Calculated properties

Crystal; Symmetry; Case; Theory; Nearest-neighbour distance dNN of Sb (neighbour: F), charge 0 [Å]; Displacement of Sb from the lattice site in charge state 0 [Å]; Nearest-neighbour distance dNN of Sb (neighbour: F), charge -1 [Å]; Displacement of Sb from the lattice site in charge state -1 [Å]; Nearest-neighbour distance dNN of Sb (neighbour: F), charge -2 [Å]; Displacement of Sb from the lattice site in charge state -2 [Å]
rutile MgF2; P4_2/mnm, #136; point defect Sb_{Mg}; HSE06; 2.18; 0.02; 2.21; 0.02; 2.11; 0.98